Simulation summary

At the DFT code (r²SCAN, Freysoldt) level, four-coordinate Cl adjacent to Ti in Y2O3 (Δμ(O) = −4 eV) (remark: Fermi level 2 eV below the conduction edge) shows an E^f of -0.0346 eV.
According to our DFT code (r²SCAN, Freysoldt), fourfold vacancy beside Y in HfO2 at Δμ(O) = −4.5 eV (remark: Fermi level 2 eV below the conduction edge) has an E^f of 2.62 eV.
According to VASP (PBEsol, Makov-Payne), threefold vacancy beside Sc in ZrO2 at Δμ(O) = −1 eV (remark: Fermi level 2 eV below the conduction edge) has an E^f of 1.92 eV.